Calculated properties

Q: What does r2SCAN+rVV10 give for a freestanding (111)-oriented HfO<sub>2</sub> thin film 5 cation layers thick, cut from the ferroelectric orthorhombic Pca2_1 phase (polar axis: c, adsorbed H<sub>2</sub>O: 6 per face, cell area: 45 Å²) (remark: not checked against measurements)?
A: The mean d(M–O_3c) at the P⁺ surface is 2.10 Å, the mean QTAIM charge of O with 3 nearest-neighbour cations at the polarisation's positive face is -1.32 e, the mean d(M–O_4c) at the P⁺ surface is 2.18 Å, the mean QTAIM charge of O with 4 nearest-neighbour cations at the polarisation's positive face is -1.34 e, the average length of the bond from OH to its 1 coordinating metal ion at the positive polar termination is 2.16 Å and the ⟨q<sub>Bader</sub>⟩ for OH coordinated by 1 cation on the positive polar face is -0.69 e.